* AlPt2Y (R-3m), neutral Pt vacancy, simulation box of 32 atoms: r2SCAN density of states N(E) averaged over approximately E_F ± 0.4 eV 0.458 states/eV per atom
* NiPd2 (C2/m): MS1 density of states N(E) averaged over approximately E_F ± 0.2 eV 0.917 states/eV per atom, spin polarization P close to the Fermi level -63.31 %, max. atomic spin moment m_s 1.035 Bohr magnetons
* Sn3VS8 (R-3m): LDA density of states N(E) averaged over approximately E_F ± 0.4 eV 0.455 states/eV per atom, spin polarization P close to the Fermi level 52.83 %, max. atomic spin moment m_s 1.105 Bohr magnetons
* CdCs3Br5 (I4/mcm): PBEsol calculated largest eigenvalue gap in the neighborhood of the Fermi level 3.116 eV, calculated energy gap between occupied and unoccupied states 3.116 eV
* Ag8Sc (I4/mmm), (110)-oriented surface, 18.3 Å slab: BLYP electron work function 3.69 eV
* MoMgN2 (P63/mmc): HSE06 calculated largest eigenvalue gap in the neighborhood of the Fermi level 1.260 eV, calculated energy gap between occupied and unoccupied states 1.260 eV
* InCu2BaS4 (I-42m), substitutional Ga impurity at the In site, 1 out of 4: r2SCAN energy of substitution -0.27 eV
* ordered CdSe0.5Te0.5 (Cm), substitutional Zn impurity at the Cd site (site 3 of 4), 1 out of 16: PBEsol energy of substitution 0.00 eV
* BiIn2Sr (Pmmn), (100)-oriented surface, 4.9 Å slab: PBEsol surface energy σ 0.45 J/m²
* Ag2Ca3Ba2 (C2/m), (110)-oriented surface, 12.6 Å slab: HSE06 calculated bandgap energy 0.00 eV
* Zr4LaSe8 (R-3m), substitutional Br impurity at the Se site (3-fold site), 1 out of 16: r2SCAN density of states N(E) averaged over approximately E_F ± 0.4 eV 0.481 states/eV per atom
* galena (PbS) (Fm-3m): r2SCAN bulk modulus B_0 58 GPa; vs expt.: bulk modulus 62 GPa (cubic, 293 K, polycrystal average from single-crystal data)
* Al5Ni2Co2Rh (P4/mmm), (101)-oriented surface, 5.6 Å slab: r2SCAN density of states N(E) averaged over approximately E_F ± 0.2 eV 0.392 states/eV per atom, spin polarization P close to the Fermi level 0.94 %, max. atomic spin moment m_s 1.832 Bohr magnetons
* TaCs2SBr5 (I4mm), substitutional Cl impurity at the Br site (site 2 of 2), 1 out of 20: PET-OMat-S (machine-learned potential) energy of substitution -0.56 eV
* Cu2Pt3W (P4/mmm): r2SCAN volume per atom 14.1 Å3/atom
* Pr2SOTe (F222): PBEsol max. atomic spin moment m_s 1.914 Bohr magnetons, mixing energy relative to Pr2O2Te and Pr2S2Te in the I4/mmm structure 266.9 meV/atom